Within DFT (r2SCAN), MgNa2Cl4 (Pbam) is found to have an elastic constant (C44) of 18.9 GPa, an elastic constant (C55) of 11.5 GPa and an elastic constant (C66) of 15.5 GPa. Within DFT (r2SCAN), Sn4IrRh3 (Pm) is found to have an elastic constant (C46) of 0.3 GPa. Within DFT (r2SCAN), Cr2InS4 (Fd-3m) is found to have an elastic constant (C11) of 96.9 GPa, an elastic constant (C12) of 75.9 GPa and an elastic constant (C44) of 38.2 GPa. Within r²SCAN+rVV10, C14H20O2 (P-1) is found to have an elastic constant (C44) of 9.7 GPa, an elastic constant (C55) of 6.6 GPa, an elastic constant (C66) of 8.1 GPa, an elastic constant (C14) of 5.8 GPa, an elastic constant (C15) of 2.6 GPa and an elastic constant (C16) of 3.0 GPa. Within DFT (r2SCAN), RuBaN3 (Cmcm) is found to have an elastic constant (C11) of 179 GPa, an elastic constant (C12) of 70.7 GPa, an elastic constant (C13) of 39.7 GPa, an elastic constant (C22) of 153 GPa, an elastic constant (C23) of 58.0 GPa and an elastic constant (C33) of 153 GPa. Within DFT (r2SCAN), CeSr2O4 (Pbam) is found to have an elastic constant (C44) of 62.5 GPa, an elastic constant (C55) of 36.7 GPa and an elastic constant (C66) of 50.7 GPa. Within DFT (r2SCAN), Ga2Pt2NiFeTi2 (P-4m2) is found to have an elastic constant (C11) of 282 GPa, an elastic constant (C12) of 105 GPa, an elastic constant (C13) of 177 GPa, an elastic constant (C33) of 209 GPa, an elastic constant (C44) of 84.6 GPa and an elastic constant (C66) of 16.8 GPa. Within DFT (r2SCAN), YMg3Ag2 (P6/mmm) is found to have an elastic constant (C11) of 86.9 GPa, an elastic constant (C12) of 33.9 GPa, an elastic constant (C13) of 46.7 GPa, an elastic constant (C33) of 109 GPa and an elastic constant (C44) of 35.2 GPa. Within r²SCAN+U, Y2CoMnO6 (P21/c) is found to have an elastic constant (C11) of 291 GPa, an elastic constant (C12) of 146 GPa, an elastic constant (C13) of 125 GPa, an elastic constant (C22) of 301 GPa, an elastic constant (C23) of 146 GPa and an elastic constant (C33) of 289 GPa. Within DFT (r2SCAN), BiGa5Mg6 (Cmmm) is found to have an elastic constant (C11) of 74.2 GPa, an elastic constant (C12) of 36.1 GPa, an elastic constant (C13) of 37.3 GPa, an elastic constant (C22) of 71.8 GPa, an elastic constant (C23) of 38.1 GPa and an elastic constant (C33) of 91.3 GPa. Within DFT (r2SCAN), CuDy2Ge4O12 (P-1) is found to have an elastic constant (C44) of 45.0 GPa, an elastic constant (C55) of 56.8 GPa, an elastic constant (C66) of 48.8 GPa, an elastic constant (C14) of -10.8 GPa, an elastic constant (C15) of -2.3 GPa and an elastic constant (C16) of -13.7 GPa. Cr2Ca2O7 (P-1) was studied in r²SCAN+U, where its elastic constant (C24) equals -1.1 GPa, its elastic constant (C25) equals -5.3 GPa, its elastic constant (C26) equals -19.6 GPa, its elastic constant (C34) equals -5.3 GPa, its elastic constant (C35) equals -2.6 GPa and its elastic constant (C36) equals -10.0 GPa. Within DFT (r2SCAN), Ir7Ni (Fm-3m) is found to have an elastic constant (C11) of 566 GPa, an elastic constant (C12) of 244 GPa and an elastic constant (C44) of 245 GPa. Within DFT (r2SCAN), Zn5Ni (P-62m) is found to have an elastic constant (C11) of 162 GPa, an elastic constant (C12) of 94.3 GPa, an elastic constant (C13) of 88.1 GPa, an elastic constant (C33) of 218 GPa and an elastic constant (C44) of 61.5 GPa. Within DFT (r2SCAN), CdZnO2 (Cm) is found to have an elastic constant (C11) of 208 GPa, an elastic constant (C12) of 85.9 GPa, an elastic constant (C13) of 127 GPa, an elastic constant (C22) of 202 GPa, an elastic constant (C23) of 94.5 GPa and an elastic constant (C33) of 196 GPa. Ti5Sr5O13 (P-1) was studied in r²SCAN+U, where its elastic constant (C45) equals -2.7 GPa, its elastic constant (C46) equals 2.6 GPa and its elastic constant (C56) equals -4.7 GPa.